DFT results

## orthorhombic ordered Ge₀.₇₅Si₀.₂₅ (Pmc2₁, No. 26)
DFT-HSE06 results
calculated minimum vertical band gap: 0.765 eV

## orthorhombic CdMgTe₃Zn(100) slab (Imm2, No. 44), film thickness 8.9 Å
HSEsol+SOC results
calculated minimum vertical band gap: 2.349 eV

## orthorhombic ordered Si₀.₅Ge₀.₂₅Sn₀.₂₅(100) slab (Ama2, No. 40), 8.0 Å thick hydrogen-passivated film
DFT-HSE06 results
calculated minimum vertical band gap: 1.592 eV

## ZnAl4As4Se (R3m)
vdW-DF3-opt2 results
calculated minimum vertical band gap: 1.439 eV

## tetragonal As₂BaGe (I4̄2d, No. 122)
DFT-HSE06 results
calculated minimum vertical band gap: 1.183 eV

## BiNa₃Sb₂Sr₃, slab model of the (101̄0) surface, thickness: approx. 14 Å, indexing: ordered cell
DFT-HSE06 results
calculated minimum vertical band gap: 0.867 eV

## orthorhombic ordered Sn₀.₅Si₀.₅O₂(010) slab (Cmmm, No. 65), film thickness 12.9 Å
DFT-r2SCAN results
calculated minimum vertical band gap: 2.263 eV

## BaMoO4 (P21/m)
HISS+SOC results
calculated minimum vertical band gap: 6.592 eV
observed: BaMoO4 (scheelite, I41/a): optical gap = 4.5 eV (powder, ball-milled 5 h at 500 rpm, crystallite size 24 nm, UV-Vis absorption)